Calculations on AgCl2Na (Pmmn, no. 59) (2/2 superlattice) with DFT (r2SCAN) yield an average electronic part of the relative permittivity of 3.329 and an isotropically averaged refractive index n(λ → ∞) of 1.825. With DFT-PBEsol, we obtain for Al2LaO6Sb (P4/mmm, no. 123) (1/1 superlattice) an average electronic part of the relative permittivity of 6.690, an isotropically averaged refractive index n(λ → ∞) of 2.587 and an optical birefringence (extraordinary minus ordinary) of -0.093.